{"compound": "BaCuHgF6", "space_group": "C2", "method": "r²SCAN", "electron density of states mass [m_e]": 14, "effective density of conduction states at 300 K [per cm³]": 1.3e+21, "distance to the next conduction band of its spin [eV]": 0.37, "distance to the conduction bottom of the other spin [eV]": 0.37, "hole density of states mass [m_e]": 24, "effective density of valence states at 300 K [per cm³]": 2.9e+21}
{"compound": "LiGdPdSn", "space_group": "F-43m", "method": "r²SCAN", "electron density of states mass [m_e]": 3.4, "effective density of conduction states at 300 K [per cm³]": 1.6e+20, "distance to the next conduction band of its spin [eV]": 0.94, "hole mass [m_e]": 0.27, "hole density of states mass [m_e]": 1.2, "effective density of valence states at 300 K [per cm³]": 3.1e+19}
{"compound": "tetraphosphorus heptaoxide", "space_group": "P2₁/c", "method": "r2SCAN+rVV10", "electron density of states mass [m_e]": 2.5, "effective density of conduction states at 300 K [per cm³]": 9.7e+19, "distance to the next conduction band [eV]": 0.02, "hole mass [m_e]": 2.6, "hole density of states mass [m_e]": 3.2, "effective density of valence states at 300 K [per cm³]": 1.5e+20}
{"compound": "Ba2NiUO6", "space_group": "Fm-3m", "method": "r2SCAN+U", "electron density of states mass [m_e]": 35, "effective density of conduction states at 300 K [per cm³]": 5.3e+21, "distance to the next conduction band of its spin [eV]": 0.74, "distance to the conduction bottom of the other spin [eV]": 0.16, "hole mass [m_e]": 1.5, "hole density of states mass [m_e]": 7.0}
{"compound": "C10H14MnO12", "space_group": "C2/c", "method": "r2SCAN+U+rVV10", "electron density of states mass [m_e]": 13, "effective density of conduction states at 300 K [per cm³]": 1.1e+21, "distance to the next conduction band of its spin [eV]": 0.00, "distance to the conduction bottom of the other spin [eV]": 0.00, "hole mass [m_e]": 19, "hole density of states mass [m_e]": 8.6}
{"compound": "RbK₂IrH₆", "space_group": "Fm-3m", "method": "r²SCAN", "electron density of states mass [m_e]": 1.1, "effective density of conduction states at 300 K [per cm³]": 2.8e+19, "distance to the next conduction band [eV]": 0.73, "hole mass [m_e]": 31, "hole density of states mass [m_e]": 49, "effective density of valence states at 300 K [per cm³]": 8.7e+21}
{"compound": "Rb₂TlGa₃F₁₂", "space_group": "R-3m", "method": "r²SCAN", "electron density of states mass [m_e]": 2.9, "effective density of conduction states at 300 K [per cm³]": 1.3e+20, "distance to the next conduction band [eV]": 1.46, "hole mass [m_e]": 7.9, "hole density of states mass [m_e]": 17, "effective density of valence states at 300 K [per cm³]": 1.7e+21}
{"compound": "SrCu₂F₈", "space_group": "I422", "method": "r²SCAN", "electron density of states mass [m_e]": 10, "effective density of conduction states at 300 K [per cm³]": 8.2e+20, "distance to the next conduction band [eV]": 0.04, "hole mass [m_e]": 8.8, "hole density of states mass [m_e]": 10, "effective density of valence states at 300 K [per cm³]": 8e+20}
{"compound": "Sr₃In₂P₄", "space_group": "C2/c", "method": "r2SCAN+rVV10", "electron density of states mass [m_e]": 0.73, "effective density of conduction states at 300 K [per cm³]": 1.6e+19, "distance to the next conduction band [eV]": 0.07, "hole mass [m_e]": 0.42, "hole density of states mass [m_e]": 0.45, "effective density of valence states at 300 K [per cm³]": 7.5e+18}
{"compound": "SrCo3O(PO4)3", "space_group": "P21/m", "method": "r2SCAN+U", "electron density of states mass [m_e]": 10, "effective density of conduction states at 300 K [per cm³]": 8.1e+20, "distance to the next conduction band of its spin [eV]": 0.30, "hole mass [m_e]": 33, "hole density of states mass [m_e]": 15, "effective density of valence states at 300 K [per cm³]": 1.4e+21}
{"compound": "Rb2U3PuO12", "space_group": "R-3m", "method": "r²SCAN", "electron density of states mass [m_e]": 12, "effective density of conduction states at 300 K [per cm³]": 1.1e+21, "distance to the next conduction band of its spin [eV]": 0.01, "distance to the conduction bottom of the other spin [eV]": 0.01, "hole density of states mass [m_e]": 17, "effective density of valence states at 300 K [per cm³]": 1.7e+21}
{"compound": "K₃AcPu₂O₉", "space_group": "P3m1", "method": "r²SCAN", "electron density of states mass [m_e]": 28, "effective density of conduction states at 300 K [per cm³]": 3.6e+21, "distance to the next conduction band of its spin [eV]": 0.00, "distance to the conduction bottom of the other spin [eV]": 0.02, "hole mass [m_e]": 22, "hole density of states mass [m_e]": 13}
{"compound": "SrTmSi4N7", "space_group": "P63mc", "method": "r²SCAN", "electron density of states mass [m_e]": 0.51, "effective density of conduction states at 300 K [per cm³]": 9.1e+18, "distance to the next conduction band [eV]": 0.07, "hole mass [m_e]": 1.9, "hole density of states mass [m_e]": 5.2, "effective density of valence states at 300 K [per cm³]": 3e+20}
{"compound": "Ac₂NBr₃", "space_group": "Ibam", "method": "r2SCAN+rVV10", "electron density of states mass [m_e]": 0.83, "effective density of conduction states at 300 K [per cm³]": 1.9e+19, "distance to the next conduction band [eV]": 0.16, "hole mass [m_e]": 2.0, "hole density of states mass [m_e]": 1.9, "effective density of valence states at 300 K [per cm³]": 6.8e+19}
{"compound": "Ag₂GeS₃", "space_group": "Cmc2₁", "method": "r²SCAN", "electron density of states mass [m_e]": 0.19, "effective density of conduction states at 300 K [per cm³]": 2.1e+18, "distance to the next conduction band [eV]": 1.04, "hole mass [m_e]": 1.2, "hole density of states mass [m_e]": 1.9, "effective density of valence states at 300 K [per cm³]": 6.5e+19}
{"compound": "MnZrF₆·5H₂O", "space_group": "C2", "method": "r2SCAN+U+rVV10", "electron density of states mass [m_e]": 15, "effective density of conduction states at 300 K [per cm³]": 1.5e+21, "distance to the next conduction band of its spin [eV]": 0.11, "hole density of states mass [m_e]": 26, "effective density of valence states at 300 K [per cm³]": 3.3e+21, "distance to the next valence band of its spin [eV]": 0.12}
{"compound": "BaRuO4Cl", "space_group": "P-1", "method": "r²SCAN", "electron density of states mass [m_e]": 4.3, "effective density of conduction states at 300 K [per cm³]": 2.2e+20, "distance to the next conduction band of its spin [eV]": 0.01, "distance to the conduction bottom of the other spin [eV]": 0.27, "hole mass [m_e]": 11, "hole density of states mass [m_e]": 8.1}
{"compound": "Mg₁₁Mn₂O₁₃", "space_group": "Immm", "method": "r2SCAN+U", "electron density of states mass [m_e]": 0.38, "effective density of conduction states at 300 K [per cm³]": 5.8e+18, "distance to the next conduction band of its spin [eV]": 0.39, "hole mass [m_e]": 2.6, "hole density of states mass [m_e]": 6.8, "effective density of valence states at 300 K [per cm³]": 4.5e+20}
{"compound": "PrNdCl6", "space_group": "P-6", "method": "r2SCAN+rVV10", "electron density of states mass [m_e]": 1.2, "effective density of conduction states at 300 K [per cm³]": 3.2e+19, "distance to the next conduction band [eV]": 0.24, "hole mass [m_e]": 2.8, "hole density of states mass [m_e]": 5.9, "effective density of valence states at 300 K [per cm³]": 3.6e+20}
{"compound": "Ba₃AsP₂", "space_group": "P-62m", "method": "r2SCAN+rVV10", "electron density of states mass [m_e]": 0.50, "effective density of conduction states at 300 K [per cm³]": 8.9e+18, "distance to the next conduction band [eV]": 0.23, "hole mass [m_e]": 1.5, "hole density of states mass [m_e]": 2.7, "effective density of valence states at 300 K [per cm³]": 1.1e+20}
{"compound": "Ag₂TcF₆", "space_group": "P4₂/mnm", "method": "r²SCAN", "electron density of states mass [m_e]": 2.6, "effective density of conduction states at 300 K [per cm³]": 1.1e+20, "distance to the next conduction band of its spin [eV]": 0.10, "distance to the conduction bottom of the other spin [eV]": 0.29, "hole mass [m_e]": 5.8, "hole density of states mass [m_e]": 6.6}
{"compound": "K₃Li₂RuF₉", "space_group": "P-3m1", "method": "r²SCAN", "electron density of states mass [m_e]": 25, "effective density of conduction states at 300 K [per cm³]": 3.1e+21, "distance to the next conduction band of its spin [eV]": 0.00, "distance to the conduction bottom of the other spin [eV]": 1.83, "hole mass [m_e]": 27, "hole density of states mass [m_e]": 15}
{"compound": "Eu₂TeI₂", "space_group": "P-3m1", "method": "r2SCAN+rVV10", "electron density of states mass [m_e]": 0.69, "effective density of conduction states at 300 K [per cm³]": 1.4e+19, "distance to the next conduction band of its spin [eV]": 1.55, "distance to the conduction bottom of the other spin [eV]": 0.47, "hole mass [m_e]": 5.8, "hole density of states mass [m_e]": 5.3}
{"compound": "Fr₄RbP₄", "space_group": "Cm", "method": "r2SCAN+rVV10", "electron density of states mass [m_e]": 1.3, "effective density of conduction states at 300 K [per cm³]": 3.5e+19, "distance to the next conduction band of its spin [eV]": 0.48, "hole mass [m_e]": 1.6, "hole density of states mass [m_e]": 3.5, "effective density of valence states at 300 K [per cm³]": 1.6e+20}
{"compound": "K₃ReO₄", "space_group": "I-42m", "method": "r²SCAN", "electron density of states mass [m_e]": 12, "effective density of conduction states at 300 K [per cm³]": 1.1e+21, "distance to the next conduction band [eV]": 0.07, "hole mass [m_e]": 11, "hole density of states mass [m_e]": 23, "effective density of valence states at 300 K [per cm³]": 2.7e+21}
{"compound": "LaCrSnO6", "space_group": "P-31c", "method": "r2SCAN+U", "electron density of states mass [m_e]": 5.1, "effective density of conduction states at 300 K [per cm³]": 2.9e+20, "distance to the next conduction band of its spin [eV]": 0.00, "distance to the conduction bottom of the other spin [eV]": 1.06, "hole mass [m_e]": 6.1, "hole density of states mass [m_e]": 7.1}
{"compound": "CsNa2Au3Sb2", "space_group": "R-3m", "method": "r2SCAN+rVV10", "electron density of states mass [m_e]": 0.57, "effective density of conduction states at 300 K [per cm³]": 1.1e+19, "distance to the next conduction band [eV]": 0.66, "hole mass [m_e]": 0.22, "hole density of states mass [m_e]": 0.49, "effective density of valence states at 300 K [per cm³]": 8.7e+18}
{"compound": "BiZrTaO₆", "space_group": "P-31c", "method": "r²SCAN", "electron density of states mass [m_e]": 2.1, "effective density of conduction states at 300 K [per cm³]": 7.8e+19, "distance to the next conduction band [eV]": 0.23, "hole mass [m_e]": 0.59, "hole density of states mass [m_e]": 0.58, "effective density of valence states at 300 K [per cm³]": 1.1e+19}
{"compound": "ordered Tl₂Ge₀.₅Si₀.₅S₃", "space_group": "P1", "method": "r2SCAN+rVV10", "electron density of states mass [m_e]": 0.90, "effective density of conduction states at 300 K [per cm³]": 2.1e+19, "distance to the next conduction band [eV]": 0.85, "hole mass [m_e]": 0.97, "hole density of states mass [m_e]": 1.9, "effective density of valence states at 300 K [per cm³]": 6.4e+19}
{"compound": "C₁₁H₁₁BrS₃Si", "space_group": "P-1", "method": "r2SCAN+rVV10", "electron density of states mass [m_e]": 2.2, "effective density of conduction states at 300 K [per cm³]": 7.9e+19, "distance to the next conduction band [eV]": 0.06, "hole mass [m_e]": 11, "hole density of states mass [m_e]": 11, "effective density of valence states at 300 K [per cm³]": 9.5e+20}
{"compound": "ordered Rb₀.₅K₀.₅SnSb", "space_group": "P3m1", "method": "r2SCAN+rVV10", "electron density of states mass [m_e]": 0.27, "effective density of conduction states at 300 K [per cm³]": 3.6e+18, "distance to the next conduction band [eV]": 0.46, "hole mass [m_e]": 0.32, "hole density of states mass [m_e]": 0.86, "effective density of valence states at 300 K [per cm³]": 2e+19}
{"compound": "CsHgAsS₃", "space_group": "P2₁/c", "method": "r2SCAN+rVV10", "electron density of states mass [m_e]": 0.54, "effective density of conduction states at 300 K [per cm³]": 1e+19, "distance to the next conduction band [eV]": 0.72, "hole mass [m_e]": 3.0, "hole density of states mass [m_e]": 5.4, "effective density of valence states at 300 K [per cm³]": 3.1e+20}